Computed values

Q: What does r²SCAN give for Ti2AlSb3 in P-4m2?
A: The phonon-induced electrical resistivity parallel to the basal plane at 300 K is 26.67 micro-ohm cm, the phonon-induced electrical resistivity in the c direction at 300 K is 153.8 micro-ohm cm, the electron-phonon coupling constant λ is 0.361 and the electronic mean free path at T = 300 K is 6.424 nm.